tetragonal As₂U (#129) | optB88-vdW (remark: in its own antiferromagnetic order) | magnetization M 0.00 μB per atom
Cr3Si (Pm-3n) | r2SCAN+D3 (remark: in its own antiferromagnetic order) | magnetization M 0.00 μB per atom
almandine (Al₂Fe₃O₁₂Si₃) | rev-vdW-DF2 (remark: in its own antiferromagnetic order) | magnetization M 0.00 μB per atom
cubanite (CuFe₂S₃) (#62) | HSE06+D3 (remark: D3 may have made this false; in its own antiferromagnetic order) | magnetization M 0.00 μB per atom